* K2VCl4F2 [C2/m]: r2SCAN+U electron effective mass m* 20.00 m0
* Li2(OH)I [Pnma]: r2SCAN shifted to the HSE06 gap direct-transition absorption onset at α = 1 × 10⁴ cm⁻¹ 5.52 eV, calculated optical absorption onset relative to Eg 0.07 eV, direct-transition absorption onset at α = 10 × 10⁴ cm⁻¹ 6.11 eV, direct absorption coefficient at 589 nm 0.00 per μm, ideal solar cell efficiency η (thickness L = 0.5 μm, direct absorption) 0.0 %